Computed values

With r²SCAN, we obtain for Hf incorporated on the Sr sublattice (next to 3 Mg and 9 Sr) in Sr5Mg in R32, #155 (1 out of 20) a lattice parameter a of 7.027 Å, a length of lattice vector c of 20.05 Å, an average nearest-neighbor distance at the 12-coordinate dopant site of 3.777 Å and a volume change per atom of -4.162 %. With HISS, we obtain for MnPt2Zn8 in Immm, #71 (remark: not the ground state) a computed band-gap energy of 0.00 eV. Calculations on Ti2RuB2 in P4/mbm, #127 with GGA-PBEsol yield a density of states within about 0.4 eV of the Fermi energy of 0.258 states/eV per atom. With r²SCAN, we obtain for the (110) surface of TaNbWMo in F-43m (4.5 Å film) a work function Φ of 4.56 eV. Calculations on Zn incorporated on the Cu sublattice in η-Ti4Cu2O (1 out of 8) with HSE yield a net μ_spin per cell of 7.308 μ_B and a maximum local spin moment of 0.599 μ_B. Calculations on V5Cr4Ni(101) in P4/mmm, #123 (d_slab = 5.7 Å) with GGA-PBEsol yield a density of states within about 0.2 eV of the Fermi energy of 1.143 states/eV per atom. With GGA-PBEsol, we obtain for a (110) film of Mg3RhCu2 (about 9 Å thick) a computed band-gap energy of 0.00 eV. With HISS, we obtain for CeH2P2O6 in P-3m1 a computed band-gap energy of 4.02 eV.